* MnKSe₂ (#119): GGA-PBEsol (remark: without LO-TO splitting) highest optical phonon frequency at Γ 262 cm^-1
* CdGeN₂ (#166): GGA-PBEsol (remark: without LO-TO splitting) highest optical phonon frequency at Γ 900 cm^-1
* Ta₂Se (#129), +1% biaxial strain in the (001) plane: r2SCAN+D3(BJ) (remark: without LO-TO splitting) highest optical phonon frequency at Γ 222 cm^-1
* ordered Cd₀.₆Mg₀.₄S (#160): GGA-PBEsol (remark: without LO-TO splitting) highest optical phonon frequency at Γ 370 cm^-1
* SnSe2 (R-3m), at 1.5 GPa: r2SCAN+rVV10 (remark: without LO-TO splitting) highest optical phonon frequency at Γ 255 cm^-1
* L12 Co₃Ti (#221), +0.75% biaxial strain in the (001) plane: GGA-PBEsol (remark: without LO-TO splitting) highest optical phonon frequency at Γ 294 cm^-1
* Ru₅Ge (#164): HSE (remark: without LO-TO splitting) highest optical phonon frequency at Γ 240 cm^-1
* Al₃PdIr₂Ti₃ (#189): GGA-PBEsol (remark: without LO-TO splitting) highest optical phonon frequency at Γ 372 cm^-1
* AgCdZr₄ (#123): HSE (remark: without LO-TO splitting) highest optical phonon frequency at Γ 206 cm^-1
* MoGe (P4/nmm): GGA-PBEsol (remark: without LO-TO splitting) highest optical phonon frequency at Γ 250 cm^-1
* CuZr₂Sc₂ (#139): GGA-PBEsol (remark: without LO-TO splitting) highest optical phonon frequency at Γ 201 cm^-1
* AlAgZr₂ (#123), +1.5% uniaxial strain along [110]: PET-OMAD-S (machine-learned potential) (remark: without LO-TO splitting) highest optical phonon frequency at Γ 312 cm^-1
* SnHg₂SiAs₄ (#121): SevenNet-0 (machine-learned potential) (remark: without LO-TO splitting) highest optical phonon frequency at Γ 315 cm^-1
* AlGaInN₃ (#156), at 5 GPa: r²SCAN (remark: without LO-TO splitting) highest optical phonon frequency at Γ 789 cm^-1
* La2InGa (Fm-3m): GGA-PBEsol (remark: without LO-TO splitting) highest optical phonon frequency at Γ 121 cm^-1
* GeGaAsS (#156): rev-vdW-DF2 (remark: without LO-TO splitting) highest optical phonon frequency at Γ 316 cm^-1